Simulation summary

crystal, symmetry, system, theory, remark, surface energy γ [J m-2]
La4Zn2O, I4/mmm, "(001) surface, 21.8 Å film", MACE-MPA-0 (machine-learned potential), -, 0.59
VMo, P4/nmm, "(110) surface, 10.8 Å film", hybrid DFT (HSE06), doubtful: it includes the strain energy of another functional's geometry, 3.03
Fe4Co3PtNi2, Amm2, "(010) surface, 5.4 Å film", HISS, doubtful: it includes the strain energy of another functional's geometry, 1.57
(110) Hf5Co4Zn surface, P4/mmm, 4.4 Å film, HISS, doubtful: it includes the strain energy of another functional's geometry, 2.31
Mn2AlO6, P-31m, "(10-10) surface, 8.1 Å film", MACE-MPA-0 (machine-learned potential), -, 1.75
(110) Sc3Au2Cu surface, P4/mmm, 9.4 Å film, HSE12s, doubtful: it includes the strain energy of another functional's geometry, 1.29
Ba3Pd2Ge4, C2/m, "(110) surface, 7.9 Å film", DFT-PBEsol, -, 0.81
Ta2Ru3Al, P4/mmm, "(101) surface, 11.8 Å film", DFT-PBEsol, -, 3.17
(11-20) MnMoP2 surface, P63/mmc, 8.0 Å film, MACE-MPA-0 (machine-learned potential), -, 1.85
(001) ZrPtGe surface, Pnma, 7.7 Å film, DFT (LDA), doubtful: it includes the strain energy of another functional's geometry, 2.50
(110) RbSnCl2I surface, P-1, 13.8 Å film, r2SCAN+SOC, doubtful: it includes the strain energy of another functional's geometry, 0.10
(110) CaPtAs surface, Pmc21, 11.7 Å film, DFT-PBEsol, -, 1.20
(110) SrCaPtAu surface, F-43m, 10.2 Å film, hybrid DFT (HSE06), doubtful: it includes the strain energy of another functional's geometry, 0.52
(001) LuPtAl surface, Pnma, 11.5 Å film, HSEsol+SOC, doubtful: it includes the strain energy of another functional's geometry, 1.85
(100) ScBiS3 surface, P21/m, 12.2 Å film, DFT (r2SCAN), -, 0.57
BaCaSi, Pnma, "(010) surface, 12.5 Å film", DFT (r2SCAN), -, 0.73
(001) IrGeSe surface, P21, 14.2 Å film, DFT (r2SCAN), -, 1.01
(010) ZrTaW2C4 surface, P21/m, 7.8 Å film, optB88-vdW, doubtful: it includes the strain energy of another functional's geometry, 3.19
(100) SrAgTeF surface, P4/nmm, 10.7 Å film, HISS, doubtful: it includes the strain energy of another functional's geometry, 0.55
TiMo8, C2/m, "(010) surface, 6.6 Å film", MACE-MPA-0 (machine-learned potential), -, 2.81
Ca5ZnO6, C2/m, "(010) surface, 10.0 Å film", vdW-DF3-opt2, doubtful: it includes the strain energy of another functional's geometry, 1.57
IrSn2, Fm-3m, "(311) surface, 9.6 Å film", optB86b-vdW, doubtful: it includes the strain energy of another functional's geometry, 1.33
La2Pd2Cu, Immm, "(100) surface, 6.8 Å film", DFT-PBEsol, -, 1.21
(11-20) KCuTe surface, P-6m2, 6.6 Å film, DFT (r2SCAN), -, 0.37
(010) ordered Ge2.5Si1.5C surface, Imm2, 5.4 Å film, r2SCAN+SOC, doubtful: it includes the strain energy of another functional's geometry, 1.05
(110) Ta5Mo4Co surface, P4/mmm, 9.0 Å film, EAM (force field), -, 2.14
SnO2, Fd-3m, "(001) surface, 11.2 Å film", DFT-PBEsol, -, 0.95
(110) ordered Ba0.5Sr0.25Ca0.25 surface, F-43m, 9.9 Å film, DFT (r2SCAN), -, 0.38
(010) ordered Sc0.5In0.5N surface, Pmc21, 6.1 Å film, hybrid DFT (HSE06), -, 1.30
(11-20) HgAs2 surface, P-3m1, 5.5 Å film, DFT-PBEsol, -, 0.43
(001) Ta5Mo2 surface, C2/m, 7.2 Å film, EAM (force field), -, 2.56
(10-10) CaY2Ag6 surface, P6/mmm, 7.0 Å film, hybrid DFT (HSE06), doubtful: it includes the strain energy of another functional's geometry, 0.94